Calculated properties

PBEsol gives CuAu$_2$ [I4/mmm, no. 139] a phonon-limited resistivity at 300 K along the best direction of 3.06 μΩ cm, a ratio of the highest to the lowest resistivity by direction of 1.04, a phonon-limited resistivity at 77 K by Ziman's formula of 0.64 μΩ cm, a rise of the phonon-limited resistivity with temperature at 300 K of 0.345 % per K, a Drude lifetime of the electrons at 300 K of 23.3 fs and a plasma energy in PBEsol of 8.24 eV.